{"formula": "monoclinic HfO2", "sg": "P21/c", "case": "N on O's site, on the O site with 3 Hf neighbours at a mean 2.08 Å, net spin 0 μB at charge +3 and 1 μB at charge +2, in a metastable form at charge +3", "xc": "HSE06 hybrid DFT", "remark": "one charge is never the lowest (negative U); a lower electronic state was found; such energies were too low in their lab check", "E_em^vert (e⁻ capture, initial q = +3) [eV]": 3.78}